When ScNi3Si2 (P6/mmm) is calculated with RPA@r2SCAN, the formation energy is -0.62 eV/atom.
We ran rVV10 on C2H5F6N2Sb (P21/c, #14) and found that its formation energy is -1.20 eV/atom.